Calculations on Ba8PtAu4 (space group R-3m) with r²SCAN yield an imaginary part of the interband dielectric function at 3 eV of 1.7 and an imaginary part of the interband dielectric function at 5 eV of 3.2.
Calculations on Co2O(PO4) (space group I41/amd) with r2SCAN+U yield an imaginary part of the interband dielectric function at 0.5 eV of 18, an imaginary part of the interband dielectric function at 0.75 eV of 8.8, an imaginary part of the interband dielectric function at 1 eV of 4.3, an imaginary part of the interband dielectric function at 1.25 eV of 1.8, an imaginary part of the interband dielectric function at 1.5 eV of 1.1 and an imaginary part of the interband dielectric function at 2 eV of 1.1.
Calculations on Ac2AuO2 (space group I4/mmm) with r²SCAN yield an imaginary part of the interband dielectric function at 3 eV of 0.75 and an imaginary part of the interband dielectric function at 5 eV of 5.3.
With r²SCAN, we obtain for YNi3B (space group Imma) an imaginary part of the interband dielectric function at 0.5 eV of 59, an imaginary part of the interband dielectric function at 0.75 eV of 64, an imaginary part of the interband dielectric function at 1 eV of 51, an imaginary part of the interband dielectric function at 1.25 eV of 38, an imaginary part of the interband dielectric function at 1.5 eV of 30 and an imaginary part of the interband dielectric function at 2 eV of 19.
Calculations on Rh2GeSi (space group P21/m) with r²SCAN yield an imaginary part of the interband dielectric function at 0.5 eV of 28, an imaginary part of the interband dielectric function at 0.75 eV of 10, an imaginary part of the interband dielectric function at 1 eV of 7.6, an imaginary part of the interband dielectric function at 1.25 eV of 8.7, an imaginary part of the interband dielectric function at 1.5 eV of 9.6 and an imaginary part of the interband dielectric function at 2 eV of 16.
Calculations on LaAgIn3 (space group C2/m) with r²SCAN yield an imaginary part of the interband dielectric function at 0.5 eV of 72, an imaginary part of the interband dielectric function at 0.75 eV of 59, an imaginary part of the interband dielectric function at 1 eV of 53, an imaginary part of the interband dielectric function at 1.25 eV of 42, an imaginary part of the interband dielectric function at 1.5 eV of 34 and an imaginary part of the interband dielectric function at 2 eV of 27.
Calculations on V3Mn (space group Cmcm) with r²SCAN yield an imaginary part of the interband dielectric function at 3 eV of 25 and an imaginary part of the interband dielectric function at 5 eV of 10.
With r²SCAN, we obtain for Ni4Cu9Al11 (space group Cmmm) an imaginary part of the interband dielectric function at 3 eV of 14 and an imaginary part of the interband dielectric function at 5 eV of 7.3.
With r²SCAN, we obtain for MoPt3Zn2 (space group P4/mmm) an imaginary part of the interband dielectric function at 3 eV of 14 and an imaginary part of the interband dielectric function at 5 eV of 10.
Calculations on CuTaTe2 (space group P21/m) with r²SCAN yield an imaginary part of the interband dielectric function at 3 eV of 13 and an imaginary part of the interband dielectric function at 5 eV of 12.
With r²SCAN, we obtain for Ca2ScPt7As3 (space group I-4m2) an imaginary part of the interband dielectric function at 0.5 eV of 29, an imaginary part of the interband dielectric function at 0.75 eV of 27, an imaginary part of the interband dielectric function at 1 eV of 37, an imaginary part of the interband dielectric function at 1.25 eV of 37, an imaginary part of the interband dielectric function at 1.5 eV of 30 and an imaginary part of the interband dielectric function at 2 eV of 21.
With r2SCAN+rVV10, we obtain for CaCu (space group P63/mmc) an imaginary part of the interband dielectric function at 0.5 eV of 58, an imaginary part of the interband dielectric function at 0.75 eV of 34, an imaginary part of the interband dielectric function at 1 eV of 15, an imaginary part of the interband dielectric function at 1.25 eV of 17, an imaginary part of the interband dielectric function at 1.5 eV of 12 and an imaginary part of the interband dielectric function at 2 eV of 5.3.